DFT results

Crystal & Space group & Case & Method & Remark & Result \\
\hline
KNaH$_2$ & P4/mmm, tetragonal & applied [110]–[001] shear of +4.5% & PET-OMat-S (machine-learned potential) & - & strain energy 1.662 meV per atom; shearing stress (τ) 0.623 GPa \\
Y$_2$OSeTe & R3m, rhombohedral & - & r2SCAN+rVV10 & - & theoretical direct band gap 1.387 eV \\
NaMgAs & P4/nmm, tetragonal & biaxially strained by -2.4% in the (001) plane & PBE0@PBE & - & theoretical VBM–CBM gap 2.37 eV \\
PbCdSSe & Pmm2, orthorhombic & - & PET-MAD-S 1.6 (machine-learned potential) & - & volume per atom 32.0 Å3/atom \\
HfV & P$\bar{6}$m2, hexagonal & - & LDA (VWN) & - & theoretical VBM–CBM gap 0.00 eV \\
PtNiCu$_2$Al$_4$ & Pmmm, orthorhombic & - & MACE-MPA-0 (machine-learned potential) & doubtful: it relaxed to a cell whose proportions differ from the given one's by over 8% & lowest zone-center optical phonon frequency (negative if imaginary) 81.59 cm⁻¹ \\
hafnium(IV) selenide & Pa$\bar{3}$, cubic & - & PBE+D3(BJ) & - & formation energy -1.05 eV/atom \\
Cd3ZnSSe3 & Cm & +2% biaxial strain in the (001) plane & GGA-PBE & - & CBM effective mass 0.07 m₀ \\
Al$_4$P$_2$AsSb & Pmm2, orthorhombic & uniaxially strained by +2% along [010], zero transverse strain & GGA-PBEsol & - & strain energy 3.629 meV per atom; σ$_{uniaxial}$ (tensile > 0) 2.554 GPa \\
In4TeSe2S & - & sheet & PBE+D4 & doubtful & electron affinity (EA) 4.23 eV \\
TaWMo2 & P2/m & +1% biaxial strain in the (001) plane & SevenNet-l3i5 (machine-learned potential) & - & volume per atom 16.6 Å3/atom \\
Pb$_2$PTaO$_6$ & Amm2, orthorhombic & - & GGA-PBE & doubtful & CBM effective mass 0.48 m₀ \\